DFT results

DD-r²SCAN predicts that Ga on Si's site next to Mg on Si's site in alpha-quartz SiO2 (P3221) (in its lowest form at each charge) (remark: the pair may not be bound; the supercell may bias an open shell's anisotropy; not checked against measurements) has a strain derivative of the defect formation energy, dE_f/dε, for biaxial tension in the (001) plane, q = -2, EF at the VBM of -126 meV/%, a rate of change of the formation energy with uniaxial-stress tensile strain along [100], q = -2, Fermi energy at the valence band edge, lowest value over orientations of -82 meV/% and a formation energy change per unit tensile strain under [100] uniaxial stress, highest value over orientations, q = -2, EF at the valence band maximum of -21 meV/%.